{"compound": "MoSi2", "space_group": "I4/mmm", "system": "free-standing 0.78 nm thick (001) film, 6 atomic layers, both faces Si-terminated and cut 1.29 Å above the next Mo layer, with 9.7 N atoms/nm² adsorbed in an ordered layer on the top face, 300 K, current along [110]", "method": "RPBE on rescaled r²SCAN geometries", "remark": "not checked against measurements; for the clean film: very sensitive to the Fermi level", "ballistic conductance ratio G/G_clean (same crystallographic direction)": 1.75}
{"compound": "Mo", "space_group": "Im-3m", "system": "free-standing 0.63 nm thick (100) film, 4 atomic layers, with 10.1 F atoms/nm² adsorbed in an ordered layer on the top face, 300 K, current along [011]", "method": "RPBE on rescaled r²SCAN geometries", "remark": "not checked against measurements; for the clean film: functionals differ widely on its moments", "ballistic conductance ratio G/G_clean (same crystallographic direction)": 0.633}
{"compound": "NiAl", "space_group": "Pm-3m", "system": "free-standing (100) slab, 0.72 nm thick,, 5 atomic layers, both faces Al-terminated, with 6.1 Cl atoms/nm² adsorbed in an ordered layer on the top face, 300 K, current along [010]", "method": "RPBE on rescaled r²SCAN geometries", "remark": "not checked against measurements; for the clean film: a slightly lower magnetic state may exist", "ballistic conductance ratio G/G_clean (same crystallographic direction)": 0.637}
{"compound": "Rh", "space_group": "Fm-3m", "system": "free-standing (111) slab, 1.1 nm thick,, 5 atomic layers, with 8 F atoms/nm² adsorbed in an ordered layer on the top face, 300 K, current along [1-21]", "method": "RPBE on rescaled r²SCAN geometries", "remark": "not checked against measurements; for the clean film: functionals differ widely on its moments", "ballistic conductance ratio G/G_clean (same crystallographic direction)": 0.819}
{"compound": "NiSi", "space_group": "Pnma", "system": "free-standing (001) slab, 0.84 nm thick,, 12 atomic layers, both faces Si-terminated and cut 0.59 Å above the next Ni layer, with 5.9 H atoms/nm² adsorbed in an ordered layer on the top face, 300 K, current along [010]", "method": "PBEsol on rescaled r²SCAN geometries", "remark": "not checked against measurements; for the clean film: a slightly lower magnetic state may exist", "ballistic conductance ratio G/G_clean (same crystallographic direction)": 0.849}